formula; system; theory; defect formation energy [eV]
fluorite-type platinum dialuminide; neutral aluminum-on-platinum antisite, 48-atom cell, Al-rich; PET-OMAD-S (machine-learned potential); 0.20